Formula, Symmetry, Case, Functional, Remark, Result
TaMo₃S₇Se, "P3m1, trigonal", "As-for-Se substitution (As_Se), substituted fraction x = 1/4", r²SCAN+D3(BJ), -, lattice constant a 3.228 Å; lattice constant c 24.64 Å; mean distance from the doped site to its 3 nearest neighbours 2.534 Å; change in volume per atom -0.322 %
K3BiO4, P-1, "neutral K vacancy (site 1 of 3), 32-atom cell, from the pure elements", LDA, doubtful: it includes the strain energy of another functional's geometry, defect formation energy 4.6 eV
CoGa₂, "Fddd, orthorhombic", -, AM05, -, density of states within about 0.4 eV of the Fermi level 0.655 states/eV per atom
Ti₂Nb₂CN₃, "P4mm, tetragonal", "neutral Nb vacancy (V_Nb) (next to 4 C and 2 N), 32-site supercell, all Δμ = 0 relative to the elemental phases", SevenNet-l3i5 (machine-learned potential), -, defect formation energy 3.5 eV
(101̄0)-oriented CeSn surface, "P6₃/mmc, hexagonal", 15.1 Å thick, BEEF-vdW, -, density of states within about 0.2 eV of the Fermi level 3.689 states/eV per atom
ZrInSn, "Cmcm, orthorhombic", -, HSEsol, -, calculated band gap 0.0 eV
HfMoN2, P-6m2, "neutral Mo-on-Hf antisite, 32-atom cell, from the pure elements", PET-OMat-S (machine-learned potential), -, defect formation energy 2.8 eV
Ag₂AuIn, "Imm2, orthorhombic", -, r²SCAN, doubtful, density of states within about 0.4 eV of the Fermi level 0.286 states/eV per atom
YPd₂Sn, "P6₃/mmc, hexagonal", "neutral Sn antisite on the Y site (Sn_Y), 32-site supercell", r²SCAN, -, mean outward shift of the defect site's first shell of neighbours -0.051 Å; largest shift of a host atom 0.132 Å
CaNiN, "P4₂/mmc, tetragonal", "B-for-N substitution (B_N), substituted fraction x = 1/8", PET-MAD-S 1.6 (machine-learned potential), -, substitution energy 2.8 eV
Mg₅Ag₆Al, "C2/m, monoclinic", "neutral Mg vacancy (V_Mg) (site 1 of 3), 24-site supercell", r²SCAN, -, largest shift of a host atom 0.312 Å
L12 TiPt₃, "Pm3̄m, cubic", "Pb-for-Pt substitution (Pb_Pt), substituted fraction x = 1/24", BEEF-vdW, doubtful: it includes the strain energy of another functional's geometry, substitution energy 3.3 eV